Within r2SCAN, MgNb4Rh5 (P4/mmm) is found to have a states at the Fermi level of 0.79 per eV per atom.